DFT results

Task: estimate the DFT-r2SCAN result for Mg$_5$Pd$_6$Bi (No. 65).
Answer: ε$_2$ at 3 eV excluding the intraband (Drude) term 8.4 and ε$_2$ at 5 eV excluding the intraband (Drude) term 5.3

Q: What does DFT-r2SCAN give for Ca$_2$LaY (No. 99)?
A: The ε$_2$ at 0.5 eV excluding the intraband (Drude) term is 75, the ε$_2$ at 0.75 eV excluding the intraband (Drude) term is 56, the ε$_2$ at 1 eV excluding the intraband (Drude) term is 35, the ε$_2$ at 1.25 eV excluding the intraband (Drude) term is 30, the ε$_2$ at 1.5 eV excluding the intraband (Drude) term is 22 and the ε$_2$ at 2 eV excluding the intraband (Drude) term is 14.